First-principles data

Formula  Functional  Remark  Distance to the nearest Cu atom (at the easiest hop's saddle) [Å]  Height above the clean surface's outermost atom (at the easiest hop's saddle) [Å]  Bader charge (at the easiest hop's saddle) [e]  Magnitude of its Hirshfeld spin moment (at the easiest hop's saddle) [μB]
single W adatom on a 1-ML pseudomorphic Cu overlayer on Rh(111)  PBEsol  the added element's arrangement is assumed  2.32  1.54  0.36  1.92